Computed values

* Cu1 Fe1 Y2 (Amm2, no. 38): DFT (r2SCAN) 11 component of the elastic stiffness tensor in Voigt notation 99.6 GPa, 12 component of the elastic stiffness tensor in Voigt notation 57.3 GPa, 13 component of the elastic stiffness tensor in Voigt notation 50.6 GPa, 22 component of the elastic stiffness tensor in Voigt notation 93.0 GPa, 23 component of the elastic stiffness tensor in Voigt notation 45.2 GPa, 33 component of the elastic stiffness tensor in Voigt notation 97.8 GPa